C3H6N6O5 (P21/c), at 6 GPa / rVV10 (remark: without LO-TO splitting) / highest zone-center phonon frequency: 3478 cm⁻¹